Computed values

Task: estimate the r2SCAN result for Y₂Ni₃AuGa₄ intermetallic [P4̄m2].
Answer: states at Fermi level with spin-orbit coupling 0.54 per eV per atom

Q: What does r2SCAN+rVV10 give for yttrium tin selenide (YSn₂Se₄) [Cmcm]?
A: The states at Fermi level with spin-orbit coupling is 0.36 per eV per atom.

Q: What does r2SCAN give for MgPdPt6 [P4/mmm]?
A: The states at Fermi level with spin-orbit coupling is 1.15 per eV per atom.

Task: estimate the r2SCAN result for Mg₃NbPt₁₂ intermetallic [P4/mmm].
Answer: states at Fermi level with spin-orbit coupling 0.72 per eV per atom and cohesive energy with spin-orbit coupling 5.23 eV/atom

Task: estimate the r2SCAN result for Ti₂WSn intermetallic [P4/mmm].
Answer: states at Fermi level with spin-orbit coupling 0.59 per eV per atom

Q: What does r2SCAN give for ytterbium copper germanide (YbCuGe) [P6₃/mmc]?
A: The states at Fermi level with spin-orbit coupling is 2.43 per eV per atom.

Q: What does r2SCAN+rVV10 give for Hg3PaS2Cl6 [C2/m]?
A: The states at Fermi level with spin-orbit coupling is 0.27 per eV per atom.

Q: What does r2SCAN give for HfCoZn₁₁ intermetallic [C2/m]?
A: The states at Fermi level with spin-orbit coupling is 0.33 per eV per atom and the cohesive energy with spin-orbit coupling is 2.17 eV/atom.